the Nb(CH3)3Cl2* → Nb(CH3)3Cl* + Cl* elementary reaction on Si-terminated NbSi2 ((10-12) facet) with an Cl precoverage of 7.8 per nm² (lateral cell area: 1.53 nm²) was studied in harmonic transition-state theory on r²SCAN+rVV10//rev-vdW-DF2 (remark: the same calculation in rev-vdW-DF2 missed its lab check on clean surfaces' barriers; the layer has a lower arrangement that the search missed; the surface itself rearranges; the layer rearranges into a higher form than its reference, and a lower one may exist; may be too fast, as any rise to the separated fragments isn't counted), where its log10 of the reactive sticking probability at 300 °C, assuming no blocking by the layer equals -37.0. Within r²SCAN+rVV10, the band of the rock of SiH3 bonded to Ge (2 modes per cell) at the reacting site after the step SiH4(g) → SiH3* + H* (at the two atoms of one dimer (bare Ge and bare Ge)) on (001) face of germanium (2×1 structure, rest of the surface covered with Cl) (A_cell = 2.6 nm²) (remark: the product may have lower forms) is found to have a harmonic vibrational frequency of the band's lowest mode of 510 cm-1 and a maximum harmonic wavenumber among the band's modes of 516 cm-1. Within r²SCAN+rVV10, a Ti atom (in C4H12O4Ti; bonded to 4 O, and to O of the surface) of reacted Ti(OMe)4 (turned into C4H13O5Ti (with OH from the slab, on Si)) on Si(100)-(2×1):H,OH with one of each on every dimer and all OH along the same edge of the row (at a coverage of 0.85/nm²) (remark: the surface is metastable, as it has a lower form; other products may be lower) is found to have a shortest Ti–O bond of 1.79 Å, a longest Ti–O bond length of 2.16 Å, a distance from adsorbate Ti to the bonded surface O atom of 1.93 Å and a vertical offset Δz from the highest non-H atom of the pre-adsorption surface of 1.7 Å. Within r²SCAN+rVV10, the etch step HF(g) → F (on 1 In) + H (on 1 As) (HF splitting its H-F bond, starting over In and As) on pristine InAs(110) (1.57 nm² slab model) (remark: not checked against measurements) is found to have an adsorption energy of the pre-reaction complex (negative if exothermic) of -0.58 eV, a ΔE (separated reactants → product) of -0.42 eV and a ΔE_min of the same dissociation, separated reactants → lowest product found, any bonding of -0.61 eV. P at the coincidence interface of Ru(0001) with N-terminated wurtzite AlN(000-1) (one solute atom per 0.76 nm², matched at 4:3 surface cells, rotated by 30°, AlN strained by 0.5% and 0.5%) was studied in DFT-PBEsol (remark: the same calculation in r2SCAN missed its lab check; an idealized interface, with no sites tried inside the AlN; includes a transfer of charge that parted faces wouldn't have), where its Δ(2γ_int) per solute atom in the Rice-Wang model, solute on the AlN fracture surface (negative = embrittling) equals -2.38 eV. Within r²SCAN ΔSCF on r²SCAN+rVV10 geometries, a surface Al atom (bonded to 3 O, and to C of the adsorbate; 0.3 Å above the adsorbate-free surface's top heavy atom) beside intact adsorbed BMe3 on bare (0001) surface of α-Al2O3 (at a coverage of 0.73/nm²) (remark: its lab check passed, but had no case like this; its calibration, in a metal, may not carry over) is found to have an Al 2p3/2 binding energy (referenced to the vacuum level of the adsorbate-free surface, calibrated to one measured line) of 79.05 eV. Within DFT-r2SCAN, an In atom (bonded to 5 O; 3.76 Å from the defect) at an O vacancy (charge 0; the missing O was bonded to 4 In; nearest metals In at 1.9 Å, In at 2.3 Å, In at 2.5 Å, In at 2.7 Å and Zn at 3.1 Å) in a-In-Zn-O (cation ratio In:Zn = 5:1) (remark: not checked against measurements; a learned potential made the glass; it may ionize in a larger cell; with the core hole its sign may differ) is found to have an In 1s binding energy shift without final-state effects, relative to the In average in the defect-free film of -0.06 eV and an initial-state In 1s core-level binding energy shift relative to the same atom in the defect-free structure of 0.09 eV. AlH(CH3)2* → Al(CH3)2* + H* on F-precovered, Al-terminated Al3Ti(110) (15.0 F/nm²) (lateral cell area: 1.4 nm²) was studied in RPBE//rev-vdW-DF2 (remark: the layer has a lower arrangement that the search missed; the saddle has no imaginary mode on a rigid slab; the surface itself rearranges; may include a further rebuilding of the surface; any barrier to entering the layer is left out), where its energy of the activated complex relative to the reactant in the gas phase equals 0.02 eV. Within optB88-vdW on rev-vdW-DF2 geometries, an ordered monolayer of the silanetriol C8H20O3Si (O-H* + R-Si(OH)3 → O-Si(OH)2R* + H2O, R = octyl) on hydroxylated monoclinic HfO2(-111), with 2.3 terminal OH and 2.3 bridging OH per nm² (remark: not checked against measurements; the silanes aren't cross-linked; a small difference, which magnifies errors; at one density or more, protons moved, so the layer isn't quite the equation's product; at one density or more, includes a rearrangement of the surface) is found to have a differential reaction energy per molecule from 2.29 to 4.58 molecules/nm² (negative = favorable) of -1.4 eV. Within DFT-HSE06, V_O+N near the SiO2/4H-SiC polar-face interfaces (depth 0.9 Å from interface 1 into amorphous SiO2, 4H-SiC Si face (0001)) (remark: one site in one model; its rebonding leaves an atom further out short of a bond) is found to have a total spin magnetization in charge state +1 of 0.00 Bohr magnetons, a shortest bond distance from the N atom, to a neighbouring C, charge state +1 of 1.552 Å and a Q(N) from IAO analysis, charge state +1 of -0.84 e. Within RPBE, a single Ta adatom on Ir(111) with both in-plane lattice constants reduced by 1.5% (remark: not checked against measurements) is found to have a hopping diffusion barrier E_hop along the lowest-barrier direction of 0.529 eV. interstitial O near the interface of SiO2 on Si0.75Ge0.25(001) strained to Si (7.0 Å into the Si0.75Ge0.25 from interface 2, bonded to 2 Si at charge 0, Fermi level at the VBM of Si0.75Ge0.25, against O2 molecules) was studied in DFT-HSE06 (remark: one site in one model; not converged with the cell's size; not checked against measurements), where its formation energy of the 0 charge state equals -2.72 eV. H_i in a-In-Mg-O (In:Mg = 5:1) (structure 5, 145 atoms per cell) was studied in DD-PBE0 + transition-state theory with r²SCAN prefactors (remark: a learned potential made the glass; the activation energy is too high, to judge by measurements on In-Ga-Zn oxides), where its log₁₀(D / cm² s⁻¹) in charge state +1 at 100 °C equals -14.8, its log₁₀(D / cm² s⁻¹) in charge state +1 at 200 °C equals -12.2, its log₁₀(D / cm² s⁻¹) in charge state +1 at 300 °C equals -10.5 and its log₁₀(D / cm² s⁻¹) in charge state +1 at 400 °C equals -9.4. Within DFT-r2SCAN, a Ga atom (bonded to 4 O; 3.89 Å from the defect) at interstitial H (charge -1; as H on metal; nearest metals Ga at 1.5 Å, Ga at 2.5 Å, Ga at 2.8 Å, Ga at 3.0 Å and Ga at 3.2 Å) in Ga2O3 with an amorphous structure (remark: not checked against measurements; a learned potential made the glass; usually not the lowest form at this charge; includes a lasting rearrangement of the glass; without the cell's charged background, about 0.2 eV higher per unit of positive charge; with the core hole its sign may differ) is found to have a Ga 1s binding energy shift without final-state effects, relative to the Ga average in the defect-free film of -0.13 eV and an initial-state Ga 1s core-level binding energy shift relative to the same atom in the defect-free structure of 0.10 eV. Within PBE0-D3(BJ)/SMD//B3LYP-D4, Ge–O bond cleavage in Ge(OH)3-OSiH3 (a cluster model of SiGe oxide) by HF in aqueous solution (1 M etchant, no further explicit water, associative path) (remark: this method missed its lab check) is found to have an overall free-energy barrier ΔG‡ (25 °C, largest climb from the reactants or any earlier minimum) of 73.4 kJ/mol and a base-10 logarithm of the per-bond Eyring rate in s⁻¹ at 25 °C and an etchant concentration of 1 mol L⁻¹ of -0.1. Within r²SCAN on HSE06 geometries, Ga on Ge's site next to a vacancy of O in rutile GeO2 [P42/mnm] (charge 0, spin 1/2, about Cs symmetry, nucleus: O with 3 Ge at 1.87 to 1.93 Å, 1.93 Å from the atom with the most spin, mean of 2 alike) (remark: this charge is never the stable one; in a test radical the isotropic part was over 25% off the all-electron value) is found to have an isotropic ¹⁷O HFCC of -72.5 MHz and an anisotropic ¹⁷O hyperfine coupling constant b (A∥ = a + 2b) of -8.01 MHz. Within r²SCAN+rVV10//rev-vdW-DF2, the elementary step Pt(acac)* + O* → Pt* + CH3C(O)2CHC(CH3)O* on the Pt(111) surface (acac: acetylacetonate) (remark: this method puts whole depositions too far uphill) is found to have a ΔE_r (each adsorbed species calculated separately) of 0.70 eV. the H interstitial at the SiO2/Si0.5Ge0.5(001) interface (Si0.5Ge0.5 strained to Si) (on the a-SiO2 side, 0.4 Å from interface 2, bonds to Si: 1 at charge +1, 1 at charge -1) was studied in DFT-HSE06 (remark: one site in one model; its rebonding leaves an atom further out short of a bond), where its total spin magnetization in charge state 0 equals 1 Bohr magnetons, its shortest bond distance from the H atom, to a neighbouring Si, charge state 0 equals 1.499 Å, its Q(H) from IAO analysis, charge state 0 equals -0.12 e and its maximum on-site spin moment from Hirshfeld partitioning, on Ge, charge state 0 equals 0.38 Bohr magnetons. The reaction Mg(PEt3)* + 2 F* → Mg vacancy + MgF2(PEt3)(g) at a top Mg atom (originally bonded to 5 F) on MgF2(110) slab (A = 1.58 nm² per surface cell) was studied in rev-vdW-DF2//r²SCAN+rVV10 (remark: not checked against measurements), where its etch product desorption energy equals 5.72 eV. A Ga atom (with a share of the trapped electrons; neighbours O at 1.88, 1.92 and 1.98 Å; nearest metal Ga at 2.47 Å; 1.63 Å from the defect) at an O vacancy (charge 0; the missing O was bonded to 1 In and 2 Ga; nearest metals Ga at 1.6 Å, Ga at 1.6 Å, In at 2.9 Å, Ga at 3.1 Å and Zn at 3.1 Å) in amorphous multicomponent oxide with In, Ga and Zn cations in a mole ratio of 1:2:1 was studied in r²SCAN ΔSCF (remark: not checked against measurements; a learned potential made the glass), where its Ga 2p XPS binding energy shift vs. the mean over Ga atoms in the defect-free film equals -0.45 eV. perovskite BaZrO3 with 1 Al for Zr and 1 interstitial H in 8 formula units (lowest arrangement found, stress-free, space group P1, pseudocubic axes a ≤ b ≤ c) was studied in DFT (LDA) (remark: not checked against measurements), where its unit-cell edge length a equals 4.104 Å, its b equals 4.130 Å, its c lattice parameter equals 4.131 Å, its volume per formula unit equals 70.01 Å^3, its average cation–anion–cation bond angle between linked octahedra equals 171.5 deg and its maximum lattice angle deviation from 90° equals 0.6 deg. Be on Si's site next to S on C's site in 4H-SiC [P63mc] (4H polytype, charge +1, spin 1/2, on the hexagonal site of Si and the quasi-cubic site of C, about C1 symmetry, nucleus: C with 4 Si at 1.88 to 1.89 Å, 2.98 Å from the atom with the most spin) was studied in DFT-HSE06, where its A(¹³C) principal value (smallest in magnitude) equals 2.50 MHz, its ¹³C hyperfine tensor eigenvalue with the second-largest absolute value equals 2.75 MHz, its ¹³C hyperfine principal value A_zz (largest in magnitude) equals 19.4 MHz and its core-polarization correction to the ¹³C Fermi-contact hyperfine coupling equals -6.14 MHz. interstitial hydrogen close to the interface of a-HfO2 on 1L WS2 (host a-HfO2, depth from interface 2: 5.6 Å, bonded neighbors: 1 O at q = +1, 3 Hf at q = -1) was studied in TASK (remark: one site in one model; the H stays a proton, with its electrons on the stack's own atoms; its depth differs with its charge; the same calculation in HSE06 missed its lab check), where its disproportionation energy U_eff for 2 D^q → D^(q+1) + D^(q−1), q = 0 equals -4.32 eV. Within RPBE on r²SCAN geometries, a cobalt-for-rhodium substitution (Co_{Rh}) in intermetallic RhAl [#221] (chemical potentials bounded by the elemental phases or spontaneous vacancy formation, competing compounds not considered) (remark: not checked against measurements) is found to have a Co impurity formation energy in the Rh-rich limit, referenced to bulk Co of 0.93 eV and a Co impurity formation energy in the Al-rich limit, referenced to bulk Co of -0.66 eV.